According to DFT-PBEsol, RbBa2PCl2 (P-6m2) has a C33 of 48.18 GPa and a C44 of 10.70 GPa. At the SCAN level, InGaAl2O6 (Cm) shows a hole effective mass (harmonic mean over directions) of 4.945 m_e. At the vdW-DF level, a sheet of W2Se3S (Cm) (1 layer) (remark: doubtful) shows an electron affinity of 3.63 eV. According to DFT-PBEsol, Ni substituting for Co in hcp Co (P63/mmc) (1 in 36) has a length of lattice vector a of 2.459 Å, a c-axis lattice parameter of 3.968 Å, an average of the 12 shortest interatomic distances from the doping site of 2.450 Å and a ΔV/V (per-atom volumes) of 0.036 %. At the DFT (LDA) level, a P-for-Ge substitution (P_Ge) in GeC7 (P-43m, No. 215) (1 in 8) shows a length of lattice vector a of 3.811 Å, an average of the 4 shortest interatomic distances from the doping site of 1.719 Å and a ΔV/V (per-atom volumes) of -0.704 %. According to SCAN, a nanosheet of ordered Hf0.75Ti0.25S2 has an electron affinity of 5.48 eV. At the revPBE+D3(BJ) level, the (11-20) surface plane of AlAuLi2As2 (R3m, No. 160) (8.5 Å film) (remark: doubtful: it includes the strain energy of another functional's geometry) shows an E_surf of 0.80 J/m². At the HSEsol level, Sb substituting for Ge in Ge3Si3N8 (R3) (1 in 6) (remark: doubtful) shows a net spin magnetic moment per cell of 0.997 Bohr magnetons.